Relaxed structures from a DFT study of interstitial C near the interface of Al2O3 on 4H-SiC(0001)

They can include metastable forms and reference structures, such as a clean host or a free molecule. Learned potentials proposed many of the starting structures, and made any amorphous part.

A periodic cell (Al50C76H4O81Si75), relaxed in r2SCAN:
286
Lattice="11.0974 0 0 -0.4268 11.0892 0 0.2194 0.2714 24.2736" pbc="T T T"
C 8.184 0.786 0.106
C 7.307 3.737 0.218
C 4.277 4.456 0.174
C 6.482 6.659 0.224
C 0.406 8.231 0.194
C 8.644 8.886 0.237
C 5.575 9.628 0.187
C 5.172 1.519 0.291
C 10.327 3.088 0.259
C 3.417 7.517 0.271
C 2.56 10.463 0.301
C 0.044 0.154 0.415
C 2.236 2.35 0.355
C 1.28 5.252 0.399
C 9.451 5.975 0.429
Si 6.477 0.267 0.791
Si 8.598 2.517 0.795
Si 5.594 3.275 0.832
Si 4.733 6.194 0.763
Si 6.872 8.396 0.809
Si 7.721 5.445 0.901
Si 1.686 7.033 0.865
Si 3.913 9.204 0.903
Si 0.881 9.862 0.939
Si 8.971 10.651 0.85
Si 3.5 1.074 0.965
Si 0.478 1.903 0.95
Si 2.645 4.077 0.991
Si 9.894 7.698 0.98
Si 10.697 4.755 1.078
C 6.459 0.303 2.719
C 8.591 2.522 2.729
C 5.592 3.272 2.746
C 4.727 6.234 2.708
C 6.89 8.441 2.726
C 3.464 1.063 2.816
C 0.494 1.834 2.818
C 2.61 4.032 2.844
C 7.723 5.473 2.79
C 1.739 6.981 2.778
C 9.867 7.711 2.841
C 3.878 9.209 2.779
C 0.895 9.932 2.803
C 9.004 10.663 2.751
C 10.707 4.753 2.903
Si 1.754 0.572 3.43
Si 9.858 1.307 3.398
Si 6.881 2.033 3.364
Si 3.905 2.796 3.432
Si 8.985 4.239 3.44
Si 6.007 5 3.387
Si 3.039 5.768 3.414
Si 8.147 7.206 3.412
Si 5.173 7.952 3.367
Si 2.181 8.694 3.425
Si 10.277 9.44 3.43
Si 7.299 10.166 3.381
Si 4.335 10.917 3.41
Si 0.908 3.535 3.485
Si 0.049 6.491 3.469
C 1.756 0.562 5.313
C 9.864 1.305 5.297
C 6.875 2.037 5.276
C 3.895 2.785 5.317
C 9 4.251 5.325
C 6.013 5.003 5.289
C 3.038 5.751 5.31
C 0.051 6.483 5.344
C 8.151 7.215 5.306
C 5.169 7.955 5.276
C 2.183 8.695 5.314
C 10.289 9.444 5.313
C 7.302 10.169 5.282
C 4.321 10.914 5.299
C 0.908 3.523 5.352
Si 6.454 0.312 5.916
Si 3.466 1.056 5.93
Si 0.475 1.791 5.942
Si 8.573 2.528 5.931
Si 5.607 3.278 5.921
Si 2.618 4.022 5.947
Si 7.721 5.492 5.932
Si 4.745 6.237 5.929
Si 9.858 7.716 5.939
Si 6.872 8.448 5.924
Si 3.896 9.187 5.928
Si 0.902 9.925 5.939
Si 9.005 10.67 5.926
Si 10.713 4.753 5.955
Si 1.759 6.972 5.954
C 6.446 0.308 7.801
C 3.465 1.055 7.81
C 0.48 1.786 7.822
C 8.572 2.529 7.819
C 5.612 3.281 7.809
C 2.618 4.015 7.83
C 10.716 4.748 7.834
C 7.733 5.497 7.815
C 4.748 6.235 7.819
C 1.76 6.962 7.837
C 9.863 7.717 7.814
C 6.87 8.448 7.814
C 3.891 9.187 7.822
C 0.907 9.915 7.82
C 9.007 10.669 7.809
Si 8.142 0.798 8.441
Si 5.178 1.552 8.426
Si 2.192 2.287 8.448
Si 10.285 3.013 8.44
Si 4.33 4.508 8.448
Si 8.577 8.942 8.448
Si 10.723 11.143 8.442
Si 7.312 3.787 8.464
Si 1.33 5.236 8.468
Si 9.438 5.997 8.456
Si 6.458 6.721 8.464
Si 3.467 7.462 8.463
Si 0.474 8.189 8.46
Si 5.598 9.677 8.466
Si 2.61 10.423 8.454
C 8.126 0.79 10.334
C 5.177 1.563 10.295
C 10.276 2.996 10.317
C 4.33 4.5 10.344
C 9.456 6.01 10.327
C 6.464 6.716 10.349
C 8.575 8.946 10.325
C 10.73 11.127 10.326
C 2.198 2.29 10.355
C 7.323 3.803 10.384
C 1.328 5.216 10.374
C 3.458 7.457 10.362
C 0.484 8.176 10.355
C 5.59 9.674 10.376
C 2.61 10.432 10.354
Si 3.486 1.071 10.95
Si 0.476 1.773 10.908
Si 8.565 2.508 10.897
Si 5.619 3.274 10.934
Si 2.625 4.011 10.949
Si 9.001 10.661 10.917
Si 6.413 0.318 10.978
Si 10.688 4.733 10.953
Si 7.783 5.552 11.043
Si 4.763 6.232 10.958
Si 1.753 6.932 10.974
Si 9.859 7.731 10.971
Si 6.875 8.436 11.008
Si 3.882 9.182 10.965
Si 0.911 9.895 10.962
H 0.501 1.732 12.385
H 4.729 6.2 12.45
O 10.57 4.651 12.536
O 6.21 0.423 12.617
O 3.62 1.154 12.62
O 8.467 2.42 12.556
O 5.599 3.181 12.607
O 2.773 4.014 12.628
O 1.834 6.883 12.638
O 9.756 7.899 12.625
O 6.914 8.307 12.606
O 3.77 9.283 12.614
O 0.906 9.706 12.61
O 9.085 10.73 12.552
O 7.986 5.723 12.671
Al 4.272 10.868 13.505
Al 3.995 2.873 13.557
Al 8.104 7.425 13.563
Al 6.907 2.286 13.699
Al 9.36 4.082 13.677
Al 2.046 8.501 13.673
Al 10.163 9.426 13.709
Al 9.576 1.039 13.764
Al 2.566 5.418 13.924
O 10.331 2.612 14.18
O 10.473 11.109 14.439
O 7.723 3.729 14.545
O 7.97 1.001 14.597
O 5.073 1.839 14.612
O 8.704 8.882 14.63
O 2.747 10.143 14.606
O 3.924 4.358 14.73
O 2.915 7.085 14.714
O 0.507 8.797 14.788
O 2.034 1.65 14.88
O 1.265 4.551 14.937
Al 1.099 11.01 14.853
O 9.738 5.234 15.05
Al 0.729 2.794 15.072
O 5.226 10.348 15.07
O 7.587 6.806 15.231
Al 7.855 5.1 15.68
Al 6.684 11.147 15.759
Al 0.135 5.515 15.929
Al 3.9 9.571 16.03
Al 8.141 8.342 16.231
Al 4.718 1.415 16.276
Al 4.427 4.4 16.416
Al 2.867 7.16 16.474
O 1.008 6.89 16.592
Al 0.403 8.617 16.632
O 0.618 10.653 16.639
O 11.023 2.379 16.679
O 6.219 4.367 16.666
O 6.391 1.371 16.838
O 4.565 7.964 16.817
O 2.361 8.881 16.854
O 7.379 9.994 16.894
O 3.577 11.074 16.992
O 9.712 8.43 17.125
O 4.057 2.8 17.18
O 8.763 4.933 17.275
O 3.242 5.535 17.258
Al 0.377 0.952 17.566
Al 6.893 2.933 17.605
O 0.29 4.741 17.575
Al 10.007 3.57 17.699
O 7.264 7.375 17.725
Al 2.047 10.485 17.787
O 8.567 2.485 17.902
Al 5.609 7.751 18.24
O 1.984 1.135 18.286
Al 1.82 5.214 18.373
Al 8.497 6.269 18.364
O 0.561 8.923 18.594
Al 3.312 2.208 18.684
Al 7.079 10.283 18.662
O 10.448 0.329 18.896
O 5.504 9.473 18.905
Al 9.898 8.707 18.965
O 6.228 3.429 19.237
O 2.29 3.612 19.187
O 10.454 2.885 19.327
O 9.797 6.957 19.319
Al 9.097 1.569 19.397
O 2.644 10.048 19.355
O 7.432 0.776 19.473
O 4.608 1.215 19.537
O 5.337 6.423 19.543
O 8.184 9.235 19.49
O 1.685 6.451 19.672
Al 4.277 10.486 19.724
O 8.062 5.345 19.788
Al 1.814 8.389 19.782
Al 6.386 5.034 19.999
Al 0.902 2.952 20.107
Al 5.876 2.168 20.475
O 3.442 8.181 20.526
Al 10.563 11.179 20.707
O 10.136 9.376 20.773
O 1.322 1.374 20.859
Al 9.403 6.158 20.907
O 9.566 1.103 21.148
Al 4.415 6.923 21.076
O 0.688 4.222 21.257
Al 8.428 9.082 21.324
O 4.703 3.057 21.438
Al 1.48 5.869 21.449
O 1.372 8.963 21.467
O 4.484 10.329 21.482
O 8.223 7.307 21.573
O 3.359 5.586 21.658
O 10.955 6.811 21.727
O 7.254 2.317 21.758
O 6.448 5.16 21.829
O 5.732 7.888 21.868
O 7.252 10.318 21.92
O 9.233 4.645 22.043
Al 3.001 9.323 22.017
Al 8.26 0.901 22.338
Al 2.153 1.276 22.434
Al -0.094 8.579 22.442
Al 7.627 3.929 22.525
Al 5.731 9.597 22.498
O 10.856 10.756 22.488
Al 3.977 4.137 22.567
Al 6.884 6.777 22.565
Al 10.832 4.251 22.777
O 2.686 2.811 23.12
O 3.531 8.068 23.117
O 9.219 8.952 23.091
O 2.633 10.89 23.056
C 0.607 0.539 23.341
O 1.205 5.295 23.259
H 5.316 1.79 23.469
H 9.734 6.305 23.615

A periodic cell (Al50C76H4O81Si75, charge +1, net moment 1 μB), relaxed in r2SCAN:
286
Lattice="11.0974 0 0 -0.4268 11.0892 0 0.2194 0.2714 24.2736" pbc="T T T"
C 8.15 0.74 0.145
C 7.318 3.695 0.213
C 4.273 4.397 0.17
C 6.481 6.609 0.217
C 0.419 8.15 0.202
C 5.569 9.585 0.187
C 0.036 0.029 0.301
C 5.16 1.472 0.316
C 1.307 5.204 0.334
C 3.419 7.471 0.271
C 8.661 8.865 0.27
C 2.562 10.431 0.269
C 2.194 2.295 0.386
C 10.3 2.972 0.414
C 9.45 5.918 0.419
Si 6.456 0.21 0.822
Si 5.59 3.227 0.844
Si 4.732 6.15 0.764
Si 6.875 8.356 0.796
Si 8.486 2.41 0.894
Si 7.715 5.401 0.913
Si 1.701 6.981 0.88
Si 3.906 9.164 0.899
Si 0.863 9.832 0.888
Si 8.978 10.628 0.877
Si 3.481 1.021 0.984
Si 0.515 1.689 0.999
Si 2.634 4.014 0.999
Si 9.903 7.657 0.998
Si 10.735 4.75 1.069
C 6.455 0.26 2.738
C 4.728 6.19 2.704
C 6.896 8.402 2.716
C 3.461 1.019 2.829
C 0.488 1.76 2.837
C 8.577 2.482 2.773
C 5.591 3.233 2.751
C 2.607 3.994 2.844
C 7.724 5.435 2.792
C 1.742 6.936 2.782
C 9.871 7.668 2.847
C 3.877 9.169 2.775
C 0.902 9.886 2.78
C 9.012 10.632 2.768
C 10.72 4.717 2.888
Si 9.852 1.256 3.432
Si 6.861 1.989 3.4
Si 3.901 2.754 3.441
Si 8.988 4.21 3.448
Si 6.006 4.962 3.396
Si 3.041 5.728 3.423
Si 8.148 7.171 3.418
Si 5.175 7.913 3.364
Si 2.18 8.657 3.423
Si 10.289 9.403 3.433
Si 7.302 10.124 3.392
Si 4.332 10.871 3.425
Si 1.762 0.506 3.452
Si 0.912 3.487 3.483
Si 0.057 6.455 3.482
C 1.756 0.522 5.326
C 9.862 1.271 5.315
C 6.871 2.001 5.294
C 3.894 2.748 5.32
C 0.906 3.483 5.347
C 9.004 4.218 5.326
C 6.014 4.967 5.291
C 3.039 5.714 5.313
C 0.053 6.446 5.348
C 8.152 7.182 5.305
C 5.17 7.92 5.273
C 2.183 8.658 5.311
C 10.293 9.409 5.314
C 7.303 10.132 5.288
C 4.319 10.877 5.308
Si 6.452 0.273 5.931
Si 3.468 1.02 5.943
Si 8.573 2.496 5.945
Si 5.604 3.245 5.935
Si 7.722 5.46 5.936
Si 4.747 6.203 5.935
Si 9.86 7.683 5.944
Si 6.871 8.412 5.931
Si 3.894 9.15 5.935
Si 9.005 10.633 5.938
Si 0.476 1.755 5.955
Si 2.618 3.986 5.952
Si 10.716 4.717 5.963
Si 1.762 6.938 5.958
Si 0.905 9.885 5.95
C 6.445 0.276 7.811
C 3.466 1.026 7.819
C 0.481 1.758 7.83
C 8.572 2.501 7.825
C 5.61 3.252 7.816
C 2.618 3.983 7.83
C 10.718 4.717 7.836
C 7.735 5.469 7.813
C 4.749 6.206 7.821
C 1.761 6.932 7.836
C 9.863 7.689 7.815
C 6.87 8.417 7.816
C 3.889 9.155 7.825
C 0.909 9.885 7.827
C 9.006 10.64 7.815
Si 5.178 1.523 8.439
Si 10.723 11.114 8.448
Si 8.14 0.771 8.453
Si 2.194 2.258 8.461
Si 10.284 2.984 8.451
Si 7.312 3.761 8.466
Si 4.328 4.48 8.453
Si 1.332 5.207 8.469
Si 9.439 5.97 8.456
Si 6.459 6.691 8.469
Si 3.467 7.432 8.468
Si 0.474 8.159 8.464
Si 8.576 8.914 8.454
Si 5.596 9.643 8.472
Si 2.612 10.395 8.465
C 8.119 0.771 10.345
C 5.178 1.539 10.307
C 10.273 2.975 10.328
C 4.329 4.476 10.344
C 9.459 5.99 10.323
C 8.573 8.926 10.328
C 10.728 11.105 10.327
C 2.199 2.267 10.368
C 7.324 3.786 10.376
C 1.333 5.193 10.367
C 6.467 6.689 10.354
C 3.457 7.429 10.364
C 0.484 8.151 10.355
C 5.584 9.64 10.374
C 2.612 10.411 10.367
Si 0.476 1.75 10.916
Si 8.555 2.494 10.906
Si 5.624 3.257 10.93
Si 10.697 4.718 10.947
Si 8.997 10.647 10.919
Si 6.405 0.28 10.99
Si 3.49 1.055 10.971
Si 2.625 3.992 10.958
Si 7.79 5.529 11.044
Si 4.764 6.205 10.961
Si 1.752 6.907 10.975
Si 9.859 7.712 10.972
Si 6.873 8.41 11.008
Si 3.877 9.151 10.971
Si 0.907 9.873 10.958
H 0.503 1.704 12.391
O 10.607 4.671 12.53
H 4.73 6.178 12.453
O 6.177 0.323 12.617
O 3.635 1.15 12.649
O 8.438 2.451 12.566
O 5.615 3.199 12.599
O 2.773 4.014 12.636
O 1.832 6.863 12.638
O 9.753 7.898 12.625
O 6.908 8.277 12.606
O 3.745 9.244 12.625
O 0.886 9.685 12.604
O 9.078 10.743 12.55
O 8.022 5.69 12.675
Al 4.247 10.824 13.477
Al 4.016 2.918 13.569
Al 8.128 7.44 13.559
Al 9.573 1.074 13.747
Al 9.36 4.141 13.652
Al 2.01 8.493 13.678
Al 10.178 9.459 13.688
Al 6.912 2.396 13.765
Al 2.556 5.446 13.924
O 10.328 2.651 14.141
O 10.499 11.152 14.401
O 7.968 1.056 14.601
O 5.157 1.984 14.643
O 7.748 3.794 14.598
O 8.697 8.95 14.603
O 2.716 10.166 14.606
O 3.945 4.424 14.719
O 2.879 7.114 14.725
O 0.47 8.765 14.776
O 2.049 1.727 14.878
Al 1.111 11.102 14.86
O 1.272 4.588 14.961
O 9.77 5.276 15.027
Al 0.712 2.845 15.052
O 5.148 10.499 15.145
O 7.629 6.852 15.233
Al 7.957 5.17 15.716
Al 6.69 11.216 15.769
Al 0.137 5.53 15.968
Al 3.821 9.648 16.068
Al 4.75 1.398 16.241
Al 8.136 8.438 16.194
Al 4.459 4.426 16.401
Al 2.849 7.191 16.48
O 10.966 2.433 16.641
O 0.983 6.918 16.634
Al 0.379 8.642 16.594
O 0.598 10.709 16.601
O 6.249 4.424 16.759
O 4.538 8.043 16.794
O 6.408 1.405 16.896
O 2.32 8.91 16.874
O 7.381 10.068 16.895
O 3.473 11.151 17.039
O 4.074 2.804 17.122
O 9.695 8.468 17.139
O 3.274 5.566 17.248
O 8.923 5.123 17.296
Al 0.25 0.976 17.535
O 0.357 4.739 17.632
Al 6.855 2.976 17.676
O 7.292 7.534 17.675
Al 10.046 3.616 17.757
Al 1.917 10.481 17.859
O 8.536 2.666 18.077
Al 5.632 7.827 18.165
Al 8.681 6.592 18.264
O 1.845 1.137 18.37
Al 1.896 5.197 18.379
O 9.685 11.26 18.537
Al 3.29 2.14 18.555
O 0.578 9.122 18.602
Al 7.101 10.365 18.669
Al 9.9 9.174 18.95
O 5.534 9.52 18.881
O 2.413 3.587 19.169
O 10.615 2.68 19.271
O 6.165 3.481 19.347
Al 9.154 1.5 19.39
O 9.82 7.339 19.401
O 2.663 10.058 19.391
O 7.354 0.863 19.544
O 4.599 1.208 19.475
O 5.366 6.505 19.457
O 1.765 6.535 19.607
O 8.202 9.402 19.614
O 8.073 5.643 19.654
Al 4.296 10.492 19.685
Al 1.812 8.44 19.771
Al 6.456 5.149 19.884
Al 1.025 2.916 20.099
Al 5.933 2.056 20.427
O 3.436 8.166 20.565
Al 9.28 6.399 20.811
O 1.492 1.427 21.046
O 0.783 4.416 20.976
Al 4.502 6.936 21.001
O 10.246 9.739 21
O 9.577 1.143 21.18
Al 1.744 5.903 21.322
Al 8.518 9.278 21.404
Al 11.134 0.339 21.507
O 3.536 5.486 21.537
O 1.372 8.868 21.515
O 4.501 10.35 21.453
O 4.408 2.556 21.613
O 6.418 5.187 21.743
O 8.232 7.506 21.686
O 7.188 2.366 21.796
O 10.896 6.703 21.771
O 9.088 4.859 21.888
O 5.727 7.918 21.866
Al 3.016 9.297 22.025
O 7.255 10.41 21.987
Al 2.968 1.44 22.118
Al 10.827 4.846 22.34
Al 8.251 0.988 22.39
Al 7.625 3.989 22.488
Al -0.046 8.487 22.52
Al 5.749 9.629 22.49
Al 3.947 4.06 22.602
Al 6.881 6.811 22.556
O 2.7 10.926 23.013
O 1.363 5.369 23.148
O 3.506 8.016 23.123
O 9.363 9.156 23.134
O 0.396 0.389 23.167
O 2.577 2.798 23.197
C 10.568 3.217 23.354
H 5.356 1.732 23.495
H 9.659 6.298 23.608

A periodic cell (Al50C76H4O81Si75, charge +2), relaxed in r2SCAN:
286
Lattice="11.0974 0 0 -0.4268 11.0892 0 0.2194 0.2714 24.2736" pbc="T T T"
C 8.136 0.744 0.138
C 7.342 3.735 0.194
C 4.309 4.436 0.164
C 6.488 6.651 0.214
C 0.437 8.22 0.185
C 5.572 9.619 0.229
C 0.039 0.031 0.28
C 5.179 1.514 0.331
C 1.404 5.333 0.27
C 8.642 8.912 0.281
C 2.583 10.492 0.321
C 2.218 2.348 0.376
C 10.215 2.715 0.359
C 9.44 6.029 0.39
C 3.475 7.552 0.362
Si 6.45 0.23 0.846
Si 4.757 6.191 0.79
Si 6.875 8.396 0.822
Si 8.404 2.404 0.904
Si 5.612 3.269 0.851
Si 7.725 5.446 0.909
Si 1.742 7.085 0.897
Si 0.888 9.875 0.913
Si 8.976 10.657 0.886
Si 3.507 1.076 1.011
Si 0.586 1.658 0.996
Si 2.667 4.072 0.975
Si 10.81 4.981 0.988
Si 9.913 7.751 1
Si 3.927 9.235 0.981
C 4.745 6.224 2.717
C 6.904 8.432 2.732
C 6.466 0.295 2.754
C 3.477 1.064 2.847
C 0.501 1.781 2.82
C 8.584 2.504 2.761
C 5.61 3.27 2.753
C 2.623 4.038 2.82
C 10.739 4.734 2.79
C 7.739 5.47 2.78
C 1.762 6.987 2.785
C 9.887 7.708 2.843
C 3.895 9.222 2.834
C 0.918 9.923 2.795
C 9.022 10.66 2.771
Si 9.862 1.28 3.43
Si 6.867 2.019 3.415
Si 3.916 2.798 3.445
Si 0.933 3.516 3.447
Si 9 4.239 3.413
Si 6.023 4.995 3.405
Si 3.057 5.766 3.425
Si 8.161 7.205 3.421
Si 5.187 7.949 3.391
Si 10.303 9.44 3.445
Si 7.311 10.154 3.406
Si 1.782 0.537 3.467
Si 0.074 6.495 3.463
Si 2.196 8.701 3.453
Si 4.347 10.917 3.461
C 1.767 0.551 5.33
C 9.873 1.297 5.306
C 6.881 2.03 5.297
C 3.904 2.783 5.319
C 0.914 3.512 5.314
C 9.023 4.244 5.293
C 6.029 4.995 5.291
C 3.05 5.742 5.308
C 0.062 6.464 5.325
C 8.163 7.208 5.301
C 5.181 7.946 5.287
C 2.191 8.687 5.327
C 10.303 9.436 5.318
C 7.313 10.16 5.294
C 4.331 10.912 5.33
Si 6.464 0.302 5.944
Si 0.485 1.785 5.949
Si 8.586 2.524 5.938
Si 5.614 3.274 5.94
Si 2.625 4.015 5.946
Si 10.726 4.739 5.949
Si 7.738 5.484 5.93
Si 4.757 6.228 5.94
Si 9.869 7.705 5.94
Si 6.882 8.437 5.938
Si 3.905 9.179 5.949
Si 9.014 10.659 5.942
Si 3.478 1.053 5.953
Si 1.771 6.961 5.958
Si 0.913 9.914 5.96
C 6.455 0.298 7.815
C 3.472 1.049 7.821
C 0.488 1.781 7.819
C 8.58 2.523 7.816
C 5.617 3.272 7.815
C 2.621 4.004 7.822
C 10.724 4.736 7.82
C 7.745 5.485 7.804
C 4.755 6.223 7.819
C 1.765 6.95 7.831
C 9.873 7.705 7.806
C 6.879 8.436 7.815
C 3.898 9.176 7.83
C 0.916 9.908 7.828
C 9.014 10.662 7.813
Si 5.184 1.542 8.441
Si 10.291 3.004 8.443
Si 8.584 8.932 8.449
Si 10.73 11.137 8.447
Si 8.149 0.793 8.453
Si 2.198 2.278 8.458
Si 7.319 3.779 8.465
Si 4.333 4.498 8.452
Si 1.335 5.224 8.464
Si 9.447 5.985 8.45
Si 6.466 6.708 8.464
Si 3.473 7.45 8.466
Si 0.48 8.178 8.46
Si 5.605 9.663 8.476
Si 2.619 10.415 8.466
C 8.125 0.785 10.343
C 5.181 1.551 10.306
C 10.277 2.986 10.314
C 4.332 4.488 10.341
C 9.462 5.997 10.317
C 6.47 6.702 10.344
C 0.487 8.165 10.344
C 8.578 8.938 10.32
C 10.733 11.122 10.323
C 2.201 2.279 10.36
C 7.327 3.795 10.374
C 1.331 5.202 10.36
C 3.46 7.441 10.357
C 5.591 9.657 10.374
C 2.616 10.423 10.361
Si 0.477 1.765 10.913
Si 8.564 2.506 10.903
Si 5.625 3.266 10.93
Si 2.627 4.001 10.949
Si 10.695 4.722 10.947
Si 9.003 10.656 10.912
Si 6.411 0.297 10.988
Si 3.49 1.064 10.963
Si 7.789 5.539 11.036
Si 4.768 6.219 10.958
Si 1.752 6.917 10.961
Si 9.862 7.719 10.959
Si 6.877 8.422 11.002
Si 3.882 9.162 10.964
Si 0.912 9.886 10.951
H 0.497 1.726 12.39
H 4.737 6.19 12.448
O 10.587 4.633 12.528
O 9.082 10.734 12.545
O 6.186 0.359 12.621
O 3.627 1.149 12.641
O 8.458 2.453 12.567
O 5.611 3.184 12.6
O 2.773 4.003 12.624
O 1.818 6.862 12.618
O 9.749 7.888 12.608
O 6.908 8.285 12.599
O 3.759 9.251 12.615
O 0.892 9.694 12.593
O 8.001 5.696 12.664
Al 8.116 7.418 13.542
Al 4.246 10.829 13.476
Al 4.017 2.886 13.558
Al 9.347 4.071 13.646
Al 6.896 2.339 13.744
Al 2.006 8.463 13.652
Al 10.163 9.435 13.664
Al 9.573 1.038 13.765
Al 2.547 5.394 13.919
O 10.32 2.608 14.191
O 10.486 11.11 14.418
O 7.96 1.022 14.597
O 5.132 1.925 14.643
O 7.719 3.749 14.585
O 8.691 8.921 14.588
O 2.712 10.129 14.595
O 3.926 4.36 14.715
O 2.872 7.056 14.701
O 0.46 8.726 14.725
O 2.043 1.655 14.913
O 1.258 4.522 14.949
Al 1.101 11.036 14.858
O 9.734 5.234 15.006
Al 0.713 2.773 15.092
O 5.134 10.466 15.14
O 7.62 6.823 15.22
Al 7.938 5.131 15.682
Al 6.678 11.178 15.758
Al 0.106 5.475 15.917
Al 3.803 9.581 16.039
Al 4.721 1.313 16.242
Al 8.144 8.402 16.176
Al 4.427 4.336 16.396
Al 2.824 7.122 16.453
Al 0.36 8.588 16.521
O 0.942 6.859 16.585
O 0.599 10.608 16.602
O 10.998 2.334 16.704
O 6.205 4.359 16.759
O 4.519 7.993 16.766
O 2.277 8.824 16.802
O 6.384 1.346 16.905
O 7.375 10.031 16.883
O 4.023 2.712 17.13
O 9.704 8.481 17.112
O 3.48 11.046 17.074
O 3.244 5.489 17.21
O 8.861 5.033 17.284
Al 0.277 0.852 17.554
O 0.3 4.678 17.569
Al 6.844 2.926 17.658
O 7.303 7.482 17.65
Al 10.024 3.542 17.756
Al 1.925 10.303 17.881
O 8.521 2.587 18.074
Al 5.645 7.801 18.1
Al 1.845 5.109 18.291
Al 8.639 6.49 18.253
O 1.861 0.932 18.446
Al 3.229 2.044 18.559
Al 7.093 10.349 18.646
O 9.68 11.245 18.59
O 0.551 9.101 18.661
Al 9.857 9.119 18.922
O 5.557 9.462 18.869
O 2.328 3.503 19.132
O 6.136 3.429 19.339
O 2.833 9.613 19.278
Al 9.149 1.487 19.428
O 10.557 2.736 19.366
O 5.336 6.496 19.411
O 9.78 7.282 19.352
O 4.546 1.12 19.506
O 1.715 6.437 19.483
O 7.327 0.828 19.574
O 8.164 9.362 19.589
Al 4.297 10.422 19.633
O 8.038 5.59 19.669
Al 1.69 8.325 19.828
Al 6.417 5.098 19.872
Al 0.974 2.972 20.184
Al 5.935 1.999 20.415
Al 9.241 6.407 20.8
Al 4.506 6.861 20.948
O 2.97 7.656 21.045
O 10.13 9.701 21.009
O 1.465 1.453 21.081
O 0.888 4.477 21.086
O 9.565 1.114 21.236
Al 2.049 5.919 21.235
O 3.739 5.284 21.431
Al 8.408 9.26 21.388
O 4.366 10.128 21.388
Al 11.136 0.277 21.482
O 1.279 9.23 21.48
O 4.461 2.458 21.637
O 6.468 5.143 21.743
O 8.165 7.49 21.67
O 7.212 2.359 21.789
O 10.803 6.884 21.769
O 5.663 7.838 21.824
O 9.211 4.846 21.896
O 7.112 10.361 21.983
Al 2.961 1.445 22.127
Al 2.892 9.316 22.131
Al 8.184 0.921 22.379
Al 10.955 5.158 22.357
Al 7.709 3.981 22.455
Al -0.113 8.623 22.477
Al 5.597 9.528 22.547
Al 4.078 3.983 22.607
Al 6.843 6.777 22.552
O 1.524 5.694 23.086
O 9.282 9.184 23.142
O 2.755 10.986 23.074
O 0.403 0.302 23.152
O 2.617 2.838 23.188
O 3.717 8.326 23.285
H 5.374 1.749 23.512
H 9.611 6.461 23.587
C 10.788 3.856 23.799
